First-principles data

Task: estimate the r2SCAN+rVV10 with HSE06 band edges result for the As_P defect in o-SiP (4a site at x = 0, y = 0.0, z = 0.64, growth conditions giving the lowest defect formation energy).
Answer: energy of formation for net charge 0 with the electron chemical potential at the VBM -0.01 eV

Task: estimate the r2SCAN meta-GGA result for the (101) surface of Ca5(AsO4)3F [P-1] (ending in half a plane of O over Ca, half a plane of O and O).
Answer: outward shift δz of outer O atoms with respect to mid-slab -0.03 Å

Task: estimate the HSE06 hybrid DFT result for In diffusing interstitially in zinc-blende GaP (1+ charge state).
Answer: 3D migration barrier 1.20 eV

Task: estimate the r2SCAN+rVV10 with HSE06 band edges result for the Se_Cd defect in trigonal Cd2SeS [No. 156] (1b position, fractional coordinates 1/3, 2/3, 0.48) (remark: further charges may be stable).
Answer: ε(2+/+) − Ev 0.26 eV, Ec − ε(2+/+) 1.48 eV, ε(+/0) − Ev 0.63 eV, Ec − ε(+/0) 1.11 eV, ε(0/2-) − Ev 1.51 eV and Ec − ε(0/2-) 0.22 eV